tetragonal MoO₂(001)/trigonal SrZn₂P₂(0001)
functional: r²SCAN+rVV10
remark: this method failed a lab check: work of separation
work of separation W_sep: 1.48 J/m^2

hexagonal CdS(10-10)/monoclinic AlNbO₄(001)
functional: r²SCAN+rVV10
work of separation W_sep: 0.441 J/m^2
d_min (film–substrate): 2.37 angstrom
dipole-induced potential shift at the interface: 0.668 eV